DFT results

Within r2SCAN, Li₂MnSi₄O₁₀ (P1̄) is found to have a density of 2.83 g/cm³, an energy above competing phases of 44 meV/atom and a cohesive energy of 5.90 eV/atom.